## a-Ta₃N₅, one triplet O2 molecule, at the minimum-energy site of one simulation cell, centre 2.54 Å from the closest atom of the guest-free glass, closest contact O···Ta = 2.36 Å
r²SCAN+rVV10 results
remark: not checked against measurements; a learned potential made the glass; bonds of the glass change; the search can miss sites where the gas takes an electron or reacts; for the intact gas, which may also react with the glass; the gas is partly an ion, which semilocal DFT favours; some of the gas's spin passes to the glass
solution energy (from the free gas, negative if bound): 0.56 eV
zero-point correction to the solution energy: 0.05 eV

## step Mo((CH₃)₃CN)2(N(CH₃)₂)2* ⟶ Mo((CH₃)₃CN)(N(CH₃)₂)2* + (CH₃)₃CN* over Mo(110) bearing 4.6 × 10¹⁴ CO cm⁻², 1.75 nm² surface supercell
harmonic transition-state theory on r²SCAN+rVV10//rev-vdW-DF2 results
remark: the same calculation in rev-vdW-DF2 missed its lab check on clean surfaces' barriers; may be too fast, as any rise to the separated fragments isn't counted
log10 of the forward rate constant in s⁻¹ (200 °C): 6.1
log10 of the forward rate constant in s⁻¹ (300 °C): 7.3
log10 of the forward rate constant in s⁻¹ (400 °C): 8.2

## hydroxyl-terminated hexagonal La₂O₃(0001) with a surface OH density of 10.0 nm⁻², band of the bend of OH bonded to Hf and two La (the highest in wavenumber of 3 such; one mode per cell) at the reacting site after the step O-H* + HfCl4 → O-HfCl3* + HCl, 1.2 nm² supercell
r²SCAN+rVV10 results
remark: such values missed their lab check in r2SCAN+rVV10; one of several forms of this termination; the product may have lower forms
harmonic wavenumber: 845 cm-1
harmonic wavenumber with D in place of H: 614 cm-1

## amorphous InGaZnO₄, In atom (neighbours O at 2.07, 2.11, 2.19, 2.27, 2.28 and 2.33 Å; nearest metal Zn at 2.99 Å; 6.43 Å from the defect) at an O vacancy holding one H (charge 0; as H on metal; the missing O was bonded to 1 In, 2 Ga and 1 Zn; nearest metals Ga at 1.8 Å, Zn at 2.1 Å, In at 2.3 Å, Ga at 2.4 Å and In at 3.3 Å)
r2SCAN meta-GGA results
remark: not checked against measurements; a learned potential made the glass; it may ionize in a larger cell; this method's Ga and In couplings were 30 to 70% too small in two measured radicals; the isotropic part lacks core polarization; this form is never the stable one in HSE06
isotropic ¹¹⁵In hyperfine coupling: 80.2 MHz
principal ¹¹⁵In hyperfine value (smallest in size): 79.0 MHz
principal ¹¹⁵In hyperfine value (middle in size): 79.3 MHz
principal ¹¹⁵In hyperfine value (largest in size): 82.2 MHz

## W (tungsten) in #229, adsorbed O* on the (110) facet, unreconstructed vicinal (5 4 1̄) surface, steps along [11̄1], 11.6 Å terraces, one O per 8.2 Å of step, O at the step bonded to 2 terrace W and 1 step-edge W
GGA-PBEsol results
remark: not checked against measurements; on a coarse k-mesh; may be a saddle
energy above its best site at the step: 0.57 eV

## a-InZnO (In:Zn = 5:1), In atom (bonded to 5 O; 2.98 Å from the defect) at an O vacancy holding two H (charge 0; as two H on metals; the missing O was bonded to 2 In and 1 Zn; nearest metals Zn at 1.9 Å, In at 2.2 Å, In at 2.4 Å, Zn at 3.2 Å and In at 3.4 Å)
HSE06 on r²SCAN geometries results
remark: such values missed their lab check, which had only other elements; a learned potential made the glass; the structure isn't a minimum in HSE06
quadrupole coupling C_Q of ¹¹⁵In: 280 MHz

## a-In-Ga-Zn-O (In:Ga:Zn = 1:3:2) containing an O_i defect, relative to (1/2)O₂ with EF at the CB minimum, site whose relaxed q = 0 state is a peroxy group, bonds in Å: first O to Ga 1.92 and Zn 2.12, second O to Ga 1.89 and Zn 2.00
HISS results
remark: a learned potential made the glass; not checked against measurements, and a related check on crystals missed; one site in one model; includes a lasting rearrangement of the glass
formation energy (charge -2): -2.25 eV

## polar orthorhombic (Pca21) HfO₂ with Y on 9.38% of the cation sites and V on 9.38% of the cation sites, fully relaxed at zero stress, one Hf₂₆Y₃V₃O₆₄ special quasirandom structure, uniform switching path that exchanges the polar and spacer layers
GGA-PBEsol results
remark: the same calculation in r2SCAN+rVV10 missed its lab check; another path to the same state is lower; real films switch at far lower fields
intrinsic coercive field from the path's steepest slope (forward): 9.9 MV/cm
intrinsic coercive field from the path's steepest slope (backward): 7.5 MV/cm

## non-crystalline In–Ga–Zn oxide with [In]:[Ga]:[Zn] = 1:4:1, 12 In atoms, defect-free quenched configuration #8
LAK on r²SCAN geometries results
remark: such values missed their lab check, which had only other elements; a learned potential made the glass
mean size of the quadrupole coupling C_Q of ¹¹⁵In (over all): 166 MHz
mean size of the quadrupole coupling C_Q of ¹¹⁵In (over the 3 bonded to 5 O): 170 MHz
mean size of the quadrupole coupling C_Q of ¹¹⁵In (over the 7 bonded to 6 O): 151 MHz

## gaseous BMe2(SiCl3), name: dimethyl(trichlorosilyl)borane
binary-encounter-Bethe (BEB) theory on Hartree-Fock orbitals with an ωB97M-V threshold results
remark: this method missed its lab check
peak total electron-impact ionization cross section: 19.1 Å²

## otherwise Cl-covered Ge(001)-2×1, reaction SiCl4(g) → SiCl3* + Cl* (dissociative adsorption) at the two atoms of one dimer (bare Ge and bare Ge), 2.56 nm² cell
HSE06-D3(BJ)//r²SCAN+rVV10 with a ωB97M-V cluster correction results
remark: not checked against measurements
adsorption energy before reaction (negative if bound): -0.76 eV
reaction energy (from the separated reactants to the product): -1.40 eV

## cubic Y2O3 in Ia-3, Ca on Y's site next to F on O's site, in its lowest form at each charge
HSE06 hybrid DFT results
remark: the supercell may bias an open shell's anisotropy; not checked against measurements
slope of the formation energy with tensile biaxial strain in the (001) plane (charge -1, Fermi level at the valence band top, minimum over orientations): -58 meV/%
slope of the formation energy with tensile biaxial strain in the (001) plane (charge -1, Fermi level at the valence band top, maximum over orientations): -43 meV/%
slope of the formation energy with tensile strain under uniaxial stress along [110] (charge -1, Fermi level at the valence band top, minimum over orientations): -32 meV/%
slope of the formation energy with tensile strain under uniaxial stress along [110] (charge -1, Fermi level at the valence band top, maximum over orientations): -9 meV/%